## 4H-SiC in P63mc, Mo on Si's site, 4H polytype, quasi-cubic (k) Si site, charge +2, no free-carrier scattering, averaged over directions
HSE06 (partly with r2SCAN force constants) + T-matrix and Boltzmann transport results
remark: the same calculation in r2SCAN missed its lab check on dopants that give free carriers; the defect's scattering is probably a little low; rough, as it's largely extrapolated to long waves; from a small supercell, whose images affect the defect strongly
κph (T = 300 K, n_def = 1 × 10²¹ cm⁻³): 63.8 W m⁻¹ K⁻¹

## ZnInGaO4 in R3m, P on O's site, ordered model, (3 Ga + 1 Zn)-coordinated O site, charge +1, P relaxed off the site, no free-carrier scattering, averaged over directions
PBEsol (partly with r2SCAN force constants) + T-matrix and Boltzmann transport results
remark: the same calculation in r2SCAN missed its lab check on dopants that give free carriers; the defect's scattering is probably a little low; the real, disordered material conducts heat much less well
κL at 300 K with 1 × 10¹⁷ defects/cm³: 23.2 W m⁻¹ K⁻¹
κL at 300 K with 1 × 10¹⁸ defects/cm³: 23.1 W m⁻¹ K⁻¹
phonon contribution to the thermal conductivity at 300 K with 1 × 10¹⁹ defects per cm³: 22.2 W m⁻¹ K⁻¹
lattice thermal conductivity κL (300 K, 1e20 defects/cm³): 17.6 W m⁻¹ K⁻¹
κph (T = 300 K, n_def = 1 × 10²¹ cm⁻³): 9.54 W m⁻¹ K⁻¹

## wurtzite AlN in P63mc, interstitial Mn, charge +1, no free-carrier scattering, 1e20 defects/cm³, averaged over directions
PBEsol (partly with r2SCAN force constants) + T-matrix and Boltzmann transport results
remark: the same calculation in r2SCAN missed its lab check on dopants that give free carriers; the defect's scattering is probably a little low
lattice thermal conductivity κL at 300 K for a boundary mean free path of 20 nm: 28.2 W m⁻¹ K⁻¹
lattice thermal conductivity κL at 300 K for a boundary mean free path of 100 nm: 60.8 W m⁻¹ K⁻¹
lattice thermal conductivity κL at 300 K for a boundary mean free path of 1000 nm: 109 W m⁻¹ K⁻¹

## zinc-blende Ge₀.₅Si₀.₅ in F4̄3m, Mgᵢ defect, ordered model, charge +2, no free-carrier scattering
HSE06 (partly with r2SCAN force constants) + T-matrix and Boltzmann transport results
remark: the same calculation in r2SCAN missed its lab check on dopants that give free carriers; the real, disordered material conducts heat much less well
κL at 300 K with 1 × 10¹⁷ defects/cm³: 133 W m⁻¹ K⁻¹
κL at 300 K with 1 × 10¹⁸ defects/cm³: 132 W m⁻¹ K⁻¹
phonon contribution to the thermal conductivity at 300 K with 1 × 10¹⁹ defects per cm³: 124 W m⁻¹ K⁻¹
lattice thermal conductivity κL (300 K, 1e20 defects/cm³): 88.6 W m⁻¹ K⁻¹
κph (T = 300 K, n_def = 1 × 10²¹ cm⁻³): 41.0 W m⁻¹ K⁻¹

## diamond cubic Si in Fd-3m, Mg on Si's site, charge -2, no free-carrier scattering
r2SCAN + T-matrix and Boltzmann transport results
remark: this method missed its lab check on dopants that give free carriers
κL at 300 K with 1 × 10¹⁷ defects/cm³: 164 W m⁻¹ K⁻¹
κL at 300 K with 1 × 10¹⁸ defects/cm³: 161 W m⁻¹ K⁻¹
phonon contribution to the thermal conductivity at 300 K with 1 × 10¹⁹ defects per cm³: 142 W m⁻¹ K⁻¹
lattice thermal conductivity κL (300 K, 1e20 defects/cm³): 89.6 W m⁻¹ K⁻¹
κph (T = 300 K, n_def = 1 × 10²¹ cm⁻³): 36.1 W m⁻¹ K⁻¹

## BN in F-43m, interstitial Mg, charge +2, no free-carrier scattering, 1e20 defects/cm³
r2SCAN + T-matrix and Boltzmann transport results
remark: this method missed its lab check on dopants that give free carriers; the defect's scattering is probably a little low
lattice thermal conductivity κL at 300 K for a boundary mean free path of 20 nm: 48.3 W m⁻¹ K⁻¹
lattice thermal conductivity κL at 300 K for a boundary mean free path of 100 nm: 99.5 W m⁻¹ K⁻¹
lattice thermal conductivity κL at 300 K for a boundary mean free path of 1000 nm: 163 W m⁻¹ K⁻¹

## hexagonal gallium(III) nitride, Hᵢ defect, charge +1, no free-carrier scattering, 1e20 defects/cm³
r2SCAN + T-matrix and Boltzmann transport results
remark: this method missed its lab check on dopants that give free carriers; the defect's scattering is probably a little low; rough, as an atom is too loosely held to be harmonic
κL (⊥ c, 300 K): 109 W m⁻¹ K⁻¹
κph(300 K) along c: 84.9 W m⁻¹ K⁻¹

## cubic gallium(III) phosphide, O_P defect, charge +1, no free-carrier scattering, 1e20 defects/cm³
HSE06 (partly with r2SCAN force constants) + T-matrix and Boltzmann transport results
remark: the same calculation in r2SCAN missed its lab check on dopants that give free carriers; the defect's scattering is probably a little low
lattice thermal conductivity κL at 300 K for a boundary mean free path of 20 nm: 6.58 W m⁻¹ K⁻¹
lattice thermal conductivity κL at 300 K for a boundary mean free path of 100 nm: 13.5 W m⁻¹ K⁻¹
lattice thermal conductivity κL at 300 K for a boundary mean free path of 1000 nm: 22.4 W m⁻¹ K⁻¹

## beta-Ga2O3 in C2/m, interstitial F, charge -1, no free-carrier scattering, averaged over directions
PBEsol (partly with r2SCAN force constants) + T-matrix and Boltzmann transport results
remark: the same calculation in r2SCAN missed its lab check on dopants that give free carriers; the defect's scattering is probably a little low
κL at 300 K with 1 × 10¹⁷ defects/cm³: 17.0 W m⁻¹ K⁻¹
κL at 300 K with 1 × 10¹⁸ defects/cm³: 16.9 W m⁻¹ K⁻¹
phonon contribution to the thermal conductivity at 300 K with 1 × 10¹⁹ defects per cm³: 16.7 W m⁻¹ K⁻¹
lattice thermal conductivity κL (300 K, 1e20 defects/cm³): 14.7 W m⁻¹ K⁻¹
κph (T = 300 K, n_def = 1 × 10²¹ cm⁻³): 9.08 W m⁻¹ K⁻¹

## diamond (carbon), Znᵢ defect, charge -1, 1 unpaired electron, no free-carrier scattering
PBEsol (partly with r2SCAN force constants) + T-matrix and Boltzmann transport results
remark: the same calculation in r2SCAN missed its lab check on dopants that give free carriers; leaves out scattering by the defect's spin or reorientation; rough, as it's largely extrapolated to long waves; from a small supercell, whose images affect the defect strongly
κph (T = 300 K, n_def = 1 × 10²¹ cm⁻³): 136 W m⁻¹ K⁻¹

## zinc-blende aluminium arsenide, Niᵢ defect, neutral, 1e20 defects/cm³
HSE06 (partly with r2SCAN force constants) + T-matrix and Boltzmann transport results
remark: the same calculation in r2SCAN missed its lab check; rough, as an atom is too loosely held to be harmonic
lattice thermal conductivity κL at 300 K with the defect modeled as a massless force-constant perturbation: 52.8 W m⁻¹ K⁻¹

## cubic aluminium phosphide, As_Al defect, charge +2, no free-carrier scattering, 1e20 defects/cm³
r2SCAN + T-matrix and Boltzmann transport results
remark: this method missed its lab check on dopants that give free carriers; the defect's scattering is probably a little low
lattice thermal conductivity κL at 300 K for a boundary mean free path of 20 nm: 11.2 W m⁻¹ K⁻¹
lattice thermal conductivity κL at 300 K for a boundary mean free path of 100 nm: 23.3 W m⁻¹ K⁻¹
lattice thermal conductivity κL at 300 K for a boundary mean free path of 1000 nm: 40.4 W m⁻¹ K⁻¹

## zinc-blende gallium(III) arsenide, Nᵢ defect, charge -1, no free-carrier scattering
HSE06 (partly with r2SCAN force constants) + T-matrix and Boltzmann transport results
remark: the same calculation in r2SCAN missed its lab check on dopants that give free carriers; the defect's scattering is probably a little low; from a small supercell, whose images affect the defect strongly; rough, as an atom is too loosely held to be harmonic
κL at 300 K with 1 × 10¹⁷ defects/cm³: 46.0 W m⁻¹ K⁻¹
κL at 300 K with 1 × 10¹⁸ defects/cm³: 44.5 W m⁻¹ K⁻¹
phonon contribution to the thermal conductivity at 300 K with 1 × 10¹⁹ defects per cm³: 36.7 W m⁻¹ K⁻¹
lattice thermal conductivity κL (300 K, 1e20 defects/cm³): 20.2 W m⁻¹ K⁻¹
κph (T = 300 K, n_def = 1 × 10²¹ cm⁻³): 6.96 W m⁻¹ K⁻¹

## α-aluminium oxide in R3̄c, Pᵢ defect, charge +3, no free-carrier scattering, 1e20 defects/cm³, averaged over directions
HSE06 (partly with r2SCAN force constants) + T-matrix and Boltzmann transport results
remark: the same calculation in r2SCAN missed its lab check on dopants that give free carriers; the defect's scattering is probably a little low
lattice thermal conductivity κL at 300 K with the defect modeled as a massless force-constant perturbation: 26.4 W m⁻¹ K⁻¹

## aluminium antimonide in F4̄3m, Sn_Sb defect, charge -1, no free-carrier scattering, 1e20 defects/cm³
HSE06 (partly with r2SCAN force constants) + T-matrix and Boltzmann transport results
remark: the same calculation in r2SCAN missed its lab check on dopants that give free carriers; the defect's scattering is probably a little low; the change in the bonds probably reaches beyond the atoms calculated
LTC at 300 K with the defect modelled solely by changes in interatomic force constants: 55.1 W m⁻¹ K⁻¹

## zinc-blende InP in F-43m, Er on In's site, neutral, 1e20 defects/cm³
r2SCAN + T-matrix and Boltzmann transport results
remark: this method missed its lab check
lattice thermal conductivity at 300 K with defect scattering from the mass difference only: 38.9 W m⁻¹ K⁻¹
LTC at 300 K with the defect modelled solely by changes in interatomic force constants: 29.5 W m⁻¹ K⁻¹

## beta-Si3N4 in P63/m, In on Si's site, charge -3, In relaxed off the site, like an interstitial beside a vacancy, no free-carrier scattering, averaged over directions
HSE06 (partly with r2SCAN force constants) + T-matrix and Boltzmann transport results
remark: the same calculation in r2SCAN missed its lab check on dopants that give free carriers; the defect's scattering is probably a little low; rough, as it's largely extrapolated to long waves; this method makes the pure crystal's conductivity far too high
κph (T = 300 K, n_def = 1 × 10²¹ cm⁻³): 19.7 W m⁻¹ K⁻¹

## wurtzite beryllia in P6₃mc, Ge_Be defect, neutral, 1e20 defects/cm³, averaged over directions
HSE06 (partly with r2SCAN force constants) + T-matrix and Boltzmann transport results
remark: the same calculation in r2SCAN missed its lab check
lattice thermal conductivity at 300 K with defect scattering from the mass difference only: 198 W m⁻¹ K⁻¹
LTC at 300 K with the defect modelled solely by changes in interatomic force constants: 142 W m⁻¹ K⁻¹

## monoclinic HfO2 in P21/c, interstitial H, charge -1, no free-carrier scattering, averaged over directions
PBEsol (partly with r2SCAN force constants) + T-matrix and Boltzmann transport results
remark: the same calculation in r2SCAN missed its lab check on dopants that give free carriers; the defect's scattering is probably a little low; the host's anharmonic force constants fit less well than usual
κL at 300 K with 1 × 10¹⁷ defects/cm³: 13.1 W m⁻¹ K⁻¹
κL at 300 K with 1 × 10¹⁸ defects/cm³: 13.1 W m⁻¹ K⁻¹
phonon contribution to the thermal conductivity at 300 K with 1 × 10¹⁹ defects per cm³: 12.9 W m⁻¹ K⁻¹
lattice thermal conductivity κL (300 K, 1e20 defects/cm³): 11.5 W m⁻¹ K⁻¹
κph (T = 300 K, n_def = 1 × 10²¹ cm⁻³): 7.03 W m⁻¹ K⁻¹

## wurtzite ZnO in P63mc, F on O's site, charge +1, no free-carrier scattering, averaged over directions
r2SCAN + T-matrix and Boltzmann transport results
remark: this method missed its lab check on dopants that give free carriers; the defect's scattering is probably a little low
κL at 300 K with 1 × 10¹⁷ defects/cm³: 48.1 W m⁻¹ K⁻¹
κL at 300 K with 1 × 10¹⁸ defects/cm³: 48.0 W m⁻¹ K⁻¹
phonon contribution to the thermal conductivity at 300 K with 1 × 10¹⁹ defects per cm³: 47.0 W m⁻¹ K⁻¹
lattice thermal conductivity κL (300 K, 1e20 defects/cm³): 40.1 W m⁻¹ K⁻¹
κph (T = 300 K, n_def = 1 × 10²¹ cm⁻³): 22.6 W m⁻¹ K⁻¹